ordered Hg₀.₂Zn₀.₈Te [I-4, no. 82] by r2SCAN -> hole mass (harmonic mean over directions) 0.194 m_e, shear modulus (Hill average) 22.50 GPa, Young's modulus (Hill average) 58.33 GPa, elastic constant C11 72.41 GPa, elastic constant C12 32.26 GPa, elastic constant C13 38.15 GPa